| formula | symmetry | functional | result |
|---|---|---|---|
| Ba2 F8 V1 | #12 | hybrid DFT (HSE06) | calculated least direct gap 3.27 eV |
| Ba2 S6 Sc1 Ta1 | #14 | hybrid DFT (HSE06) | calculated least direct gap 1.58 eV; calculated band gap with spin-orbit coupling 1.48 eV; calculated least direct gap with spin-orbit coupling 1.48 eV |
| C10H9NO2Se | #2 | hybrid DFT (HSE06) | calculated least direct gap 3.33 eV; calculated band gap with spin-orbit coupling 3.28 eV |
| Cl6 Cs2 Mn1 Sn1 | #225 | hybrid DFT (HSE06) | calculated least direct gap 3.48 eV; calculated band gap with spin-orbit coupling 3.34 eV |